Calculated properties

orthorhombic Ga₂Al₂N₃P (space group #35), neutral Al antisite on the Ga site, vs. pure elements, 32 atoms/cell; WC (remark: doubtful: it includes the strain energy of another functional's geometry); formation energy -1.4 eV
tetragonal AgZn₄ (space group #139), neutral missing Ag atom, Ag-rich limit, 25-atom supercell; AM05 (remark: doubtful: it includes the strain energy of another functional's geometry); formation energy 1.4 eV
TlHgInCl6 (space group P312), neutral Cl interstitial, 27-atom cell, from the pure elements; AM05 (remark: doubtful: it includes the strain energy of another functional's geometry); formation energy 1.1 eV
trigonal PtAs (space group #164), neutral missing Pt atom, As-rich limit, 36-atom supercell; rev-vdW-DF2 (remark: doubtful: it includes the strain energy of another functional's geometry); formation energy 1.6 eV
monoclinic Mg₃Zn₄S₇ (space group #8), neutral missing Zn atom (site 3 of 4), vs. pure elements, 42 atoms/cell; r2SCAN+rVV10 (remark: doubtful: it includes the strain energy of another functional's geometry); formation energy 4.9 eV
tetragonal TiVGe (space group #139), neutral missing Ge atom, vs. pure elements, 30 atoms/cell; AM05 (remark: doubtful: it includes the strain energy of another functional's geometry); formation energy 4.1 eV
tetragonal FeAl₅ (space group #140), neutral missing Al atom (2-fold site), Al-rich limit, 24-atom supercell; r2SCAN+rVV10; formation energy 1.8 eV
tetragonal LaFeRuGe₂ (space group #119), neutral C interstitial, vs. pure elements, 25 atoms/cell; PBEsol (remark: doubtful: the cells may be in different spin or electronic states, so their differences needn't come from the stated change); formation energy 1.2 eV
hexagonal UPd₂Al₃ (space group #191), neutral missing U atom, vs. pure elements, 36 atoms/cell; SevenNet-0 (machine-learned potential) (remark: not the ground state); formation energy 1.5 eV
cubic ZrTi₃N (space group #221), neutral Zr antisite on the Ti site, vs. pure elements, 40 atoms/cell; SG4 (remark: doubtful: it includes the strain energy of another functional's geometry); formation energy 0.1 eV
cubic CsKSiH₆ (space group #216), neutral H interstitial, vs. pure elements, 72 atoms/cell; r²SCAN; formation energy 1.3 eV
rhombohedral YFeGe₂ (space group #166), neutral Ge antisite on the Fe site, vs. pure elements, 32 atoms/cell; PBEsol (remark: not the ground state; doubtful); formation energy 0.9 eV
MgSc2Hf (space group P4/mmm), neutral Mg-on-Sc antisite, 48-atom cell, from the pure elements; HSE06 (remark: doubtful: it includes the strain energy of another functional's geometry); formation energy 0.0 eV
SnTeS₄, neutral Te antisite on the S site (next to 1 Sn and 2 Te) in a sheet, vs. pure elements, 36 atoms/cell; r²SCAN; formation energy 0.3 eV
cubic TiW₃ (space group #225), neutral missing Ti atom, W-rich limit, 32-atom supercell; r²SCAN; formation energy 3.5 eV
tetragonal Y₂RuPt₃Ga₄ (space group #115), neutral Ru antisite on the Pt site (5-fold site), vs. pure elements, 40 atoms/cell; optB86b-vdW (remark: doubtful: it includes the strain energy of another functional's geometry); formation energy 1.6 eV
Pt9CuZn2 (space group P4/mmm), neutral Pt vacancy (site 1 of 4), 48-atom cell, from the pure elements; PET-OMat-S (machine-learned potential); formation energy 1.4 eV
Zn7S4Te3 (space group R3m), neutral S vacancy (site 2 of 4), 42-atom cell, from the pure elements; LDA (remark: doubtful: it includes the strain energy of another functional's geometry); formation energy 4.4 eV
triclinic Hf₄Zr₃C₂N₅ (space group #1), neutral Hf antisite on the Zr site (site 2 of 3), vs. pure elements, 42 atoms/cell; PBEsol; formation energy 0.0 eV
tetragonal Ti₄MnSe₈ (space group #119), neutral H interstitial, vs. pure elements, 26 atoms/cell; PET-OMat-S (machine-learned potential); formation energy 0.4 eV
orthorhombic CaCuO₂ (space group #63), neutral missing Cu atom, vs. pure elements, 32 atoms/cell; PET-MAD-S 1.6 (machine-learned potential); formation energy 1.1 eV
trigonal Zr₆CoAs₂ (space group #157), neutral B interstitial, vs. pure elements, 27 atoms/cell; HSE06 (remark: doubtful: it includes the strain energy of another functional's geometry); formation energy -0.2 eV
Si₂Te₃, neutral Si antisite on the Te site in a sheet, Si-rich limit, 30-atom supercell; PBEsol; formation energy 1.4 eV
Sr2Pt4Zn3In (space group P-4m2), neutral Sr vacancy, 30-atom cell, from the pure elements; MACE-MPA-0 (machine-learned potential); formation energy 3.4 eV
monoclinic Cs₂Cd₂SPo₂ (space group #12), neutral Cd antisite on the Po site, vs. pure elements, 28 atoms/cell; r²SCAN; formation energy 2.7 eV
cubic ZrMoZn₄ (space group #216), neutral Zn antisite on the Zr site, vs. pure elements, 24 atoms/cell; vdW-DF-cx (remark: doubtful: it includes the strain energy of another functional's geometry); formation energy 2.9 eV
triclinic W₂TiMoTe₈ (space group #1), neutral missing W atom, vs. pure elements, 24 atoms/cell; PET-OMAD-S (machine-learned potential) (remark: doubtful: it includes the strain energy of another functional's geometry); formation energy 2.2 eV
tetragonal Ba₂Ti₅O₉ (space group #123), neutral missing Ba atom, vs. pure elements, 32 atoms/cell; r²SCAN; formation energy 4.7 eV
tetragonal MnNi₁₄As (space group #123), neutral missing Ni atom (site 5 of 5), vs. pure elements, 32 atoms/cell; PBEsol; formation energy 1.4 eV
tetragonal CaRh₂Ge₂ (space group #129), neutral missing Ca atom, vs. pure elements, 30 atoms/cell; PET-OMat-S (machine-learned potential); formation energy 3.1 eV
orthorhombic ordered Mg₀.₂₅Hg₀.₇₅Te (space group #31), neutral Te antisite on the Hg site (site 2 of 2), vs. pure elements, 32 atoms/cell; PBEsol; formation energy 1.5 eV
orthorhombic ScZnCrO₄ (space group #74), neutral missing Zn atom, vs. pure elements, 28 atoms/cell; SOGGA; formation energy 2.9 eV